Simulation summary

Q: What does PBE give for La2ScFeO6 in P4/mmm (at 3 GPa)?
A: The volume strain ε_V is -1.761 %.